DFT results

| Compound | Space group | Method | E_f [eV/atom] |
|---|---|---|---|
| Ba3CaIr2Ag2N2 | Fmmm, No. 69 | MACE-MPA-0 (machine-learned potential) | -0.4 |